formula & case & theory & remark & ¹⁷O quadrupolar coupling constant C_Q [MHz] \\
\hline
InGaZnO$_4$ (amorphous, low density, 5.53 g/cm³) & O atom (bonded to 1 In and 2 Ga; 2.87 Å from the defect) at an O vacancy holding one H (charge +1; as H on metal; the missing O was bonded to 4 In; nearest metals In at 2.2 Å, In at 2.3 Å, In at 2.5 Å, In at 2.5 Å and Ga at 3.5 Å) & HSE06 on r²SCAN geometries & such values missed their lab check; a learned potential made the glass & 6.50 \\